Simulation summary

We ran DFT-r2SCAN on YMn4Al8 in I4/mmm and found that its shear elastic modulus is 83 GPa and its tensile modulus is 193 GPa. When Bi2O3 in P3221 is calculated with DFT-r2SCAN, the shear elastic modulus is 14 GPa and the tensile modulus is 33 GPa. In the lab, Bi2O3 (β (tetragonal)) shows a Young's modulus of 90 GPa (490 nm film on fused quartz, (021) oriented, nanoindentation). We ran DFT-r2SCAN on Rb₃K(BF₄)₄ in P2₁/m and found that its shear elastic modulus is 7 GPa and its tensile modulus is 18 GPa. When Zr3B2 in P4/mbm is calculated with DFT-r2SCAN, the shear elastic modulus is 86.6 GPa and the tensile modulus is 216 GPa. When Na₆Cd₂O₂(O₂)₃ in P6̄m2 is calculated with r²SCAN+rVV10, the shear elastic modulus is 27 GPa and the tensile modulus is 72 GPa. When Na₉Fe₄Mo₅O₂₄(PO₄) in R3m is calculated with r²SCAN+U, the shear elastic modulus is 34 GPa and the tensile modulus is 88 GPa. We ran r²SCAN+U on Ti₃SiO₈ in C2/c and found that its shear elastic modulus is 115 GPa and its tensile modulus is 299 GPa. We ran DFT-r2SCAN on Ba₃Ca₂(BO₃)₃Cl in C222₁ and found that its shear elastic modulus is 25 GPa and its tensile modulus is 68 GPa. We ran r²SCAN+U on Mn2TiO6 in P21 and found that its shear elastic modulus is 112 GPa and its tensile modulus is 282 GPa. When Zr₃Nb₂Sn₂Ge in Ima2 is calculated with DFT-r2SCAN, the shear elastic modulus is 68 GPa and the tensile modulus is 174 GPa. When MnS₂ in P3̄m1 is calculated with r²SCAN+rVV10, the shear elastic modulus is 25 GPa and the tensile modulus is 61 GPa. We ran DFT-r2SCAN on TiMo₄S₈ in F4̄3m and found that its shear elastic modulus is 44 GPa and its tensile modulus is 113 GPa. When NaMg5Ni2O8 in R-3m is calculated with r²SCAN+U, the shear elastic modulus is 93 GPa and the tensile modulus is 234 GPa. We ran DFT-r2SCAN on MoMn₂Co₃B₃ in Pmma and found that its shear elastic modulus is 154 GPa and its tensile modulus is 381 GPa. We ran r²SCAN+U on SrFe₁₂O₁₉ in P6₃/mmc and found that its shear elastic modulus is 75 GPa and its tensile modulus is 198 GPa. Experimentally, it has a Young's modulus of 180 GPa (ceramic, 296 K). We ran r²SCAN+rVV10 on Li3BaCuTe3 in Pmm2 and found that its shear elastic modulus is 20 GPa and its tensile modulus is 50 GPa.